dissociative electron attachment to gas-phase FeH₂(CO) yielding FeH(CO)⁻ + H by PBE0-D3(BJ)//ωB97X-D3(BJ) (remark: not checked against measurements; a ground state's spin is unsure) -> reaction threshold energy from thermochemistry at 0 K 0.88 eV
the gas-phase dissociative electron attachment e⁻ + RhOF2 → RhOF⁻ + F by CCSD(T)//ωB97X-D3(BJ) (remark: not checked against measurements; some of this molecule's thresholds have a large triples correction) -> reaction threshold energy from thermochemistry at 0 K 0.73 eV
the gas-phase dissociative ionization e⁻ + FeI2(CO)4 → FeI2(CO)3⁺ (rearranged) + CO + 2 e⁻ by B2GP-PLYP-D3(BJ)//ωB97X-D3(BJ) (remark: not checked against measurements; a ground state's spin is unsure; lacks the spin-orbit correction) -> reaction threshold energy from thermochemistry at 0 K 10.22 eV
gas-phase dissociative electron attachment e⁻ + Ti(OtBu) → Ti + OtBu⁻ by r2SCAN-D4//ωB97X-D3(BJ) (remark: not checked against measurements; a ground state's spin is unsure) -> reaction threshold energy from thermochemistry at 0 K 2.68 eV